First-principles data

With HSE06, we obtain for HZO (HfZrO4) (space group Pc) a mean atomic volume of 11.6 Å³/atom.